- monoclinic ZrO2, Ti substituting for Zr (Ti_Zr), total spin moment of 2 μB in the +2 charge state and 1 μB in the +1 charge state: DD-r2SCAN (remark: the same atoms are lower as another defect; the host also self-traps holes; from an extrapolated curve; such barriers missed their lab check, and real ones can be far lower) classical hole capture barrier at charge +1 from the configuration coordinate diagram 0.06 eV, Eb (Marcus), hole capture, q = +1 0.06 eV
- hexagonal GaN, Ga vacancy defect next to Cd substituting for Ga (Vac_Ga–Cd_Ga), total spin moment of 3 μB in the -1 charge state and 2 μB in the -2 charge state: DD-r2SCAN (remark: the spin is unsure; the pair isn't bound at some charges; from an extrapolated curve; such barriers missed their lab check, and real ones can be far lower) classical barrier to electron trapping by the defect in charge state -1, from configuration-coordinate curves 0.54 eV, classical hole capture barrier at charge -2 from the configuration coordinate diagram 1.42 eV
- β-Ga2O3 in C2/m, Se on O's site, on the O site with 3 Ga neighbours at a mean 1.91 Å, net spin 1 μB at charge +1 and 0 μB at charge 0: DD-r2SCAN (remark: one charge is never the lowest (negative U); such barriers missed their lab check, and real ones can be far lower) classical barrier to electron trapping by the defect in charge state +1, from configuration-coordinate curves 1.26 eV, ΔEb for e⁻ capture (Marcus), initial charge state +1 1.36 eV
- alpha-Al2O3, Mg substituting for Al (Mg_Al), total spin moment of 2 μB in the +1 charge state and 1 μB in the 0 charge state: HISS (remark: such barriers missed their lab check, and real ones can be far lower) classical hole capture barrier at charge 0 from the configuration coordinate diagram 0.13 eV
- diamond cubic Si, substitutional C atom next to a substitutional C atom (C_Si–C_Si), total spin moment of 0 μB in the 0 charge state and 1 μB in the -1 charge state: HISS (remark: the spin is unsure; may be a broken-symmetry spin state; the pair isn't bound at some charges; from an extrapolated curve; such barriers missed their lab check, and real ones can be far lower) classical hole capture barrier at charge -1 from the configuration coordinate diagram 0.93 eV
- w-AlN, Pt substituting for Al (Pt_Al), total spin moment of 1 μB in the +2 charge state and 2 μB in the +1 charge state: DD-r2SCAN (remark: from an extrapolated curve; such barriers missed their lab check, and real ones can be far lower) classical hole capture barrier at charge +1 from the configuration coordinate diagram 0.07 eV
- zinc-blende CdTe, Ge substituting for Cd (Ge_Cd), total spin moment of 1 μB in the +1 charge state and 0 μB in the 0 charge state: HSE06 (remark: from an extrapolated curve; such barriers missed their lab check, and real ones can be far lower) classical barrier to electron trapping by the defect in charge state +1, from configuration-coordinate curves 0.20 eV
- zinc-blende GaP in F-43m, Cu substituting for Ga (Cu_Ga), total spin moment of 1 μB in the -1 charge state and 0 μB in the -2 charge state: HSE06 (remark: from an extrapolated curve; such barriers missed their lab check, and real ones can be far lower) classical hole capture barrier at charge -2 from the configuration coordinate diagram 0.93 eV
- β-Si3N4, O substituting for N next to Al substituting for Si (O_N–Al_Si), 3-coordinate N site, mean N–Si bond length 1.73 Å, spin-only moments 0 μB (charge 0) and 1 μB (charge -1): DD-r2SCAN (remark: one charge is never the lowest (negative U); one vibration describes it poorly; such barriers missed their lab check, and real ones can be far lower) classical hole capture barrier at charge -1 from the configuration coordinate diagram 1.99 eV
- ZrSiO4 in I41/amd, Si vacancy defect (Vac_Si), total spin moment of 1 μB in the -1 charge state and 0 μB in the -2 charge state, with a metastable structure in the -2 charge state: DD-r2SCAN (remark: one charge is never the lowest (negative U); one vibration describes it poorly; from an extrapolated curve; such barriers missed their lab check, and real ones can be far lower) classical hole capture barrier at charge -2 from the configuration coordinate diagram 1.91 eV
- α-quartz SiO2 in P3221, Zr on Si's site next to a vacancy of Si, net spin 1 μB at charge +1 and 0 μB at charge 0: HSE06 (remark: from an extrapolated curve; such barriers missed their lab check, and real ones can be far lower) classical hole capture barrier at charge 0 from the configuration coordinate diagram 0.04 eV, Eb (Marcus), hole capture, q = 0 0.06 eV
- rutile TiO2 in P42/mnm, Hg on Ti's site, net spin 1 μB at charge +1 and 0 μB at charge 0: r²SCAN (remark: one charge is never the lowest (negative U); depends on the cell's size; such barriers missed their lab check, and real ones can be far lower) classical barrier to electron trapping by the defect in charge state +1, from configuration-coordinate curves 0.40 eV